## a-InGaZnO₄ model prepared by cooling at 3 K/ps, O atom (bonded to 1 In, 1 Ga and 1 Zn; 3.20 Å from the defect) at interstitial H (charge +1; as a hydroxyl; nearest metals Ga at 2.3 Å, Ga at 2.6 Å, In at 2.8 Å, In at 3.1 Å and In at 3.1 Å)
LAK on r2SCAN geometries results
remark: such values missed their lab check; a learned potential made the glass
electric quadrupole coupling constant C_Q of the O-17 nucleus: 4.15 MHz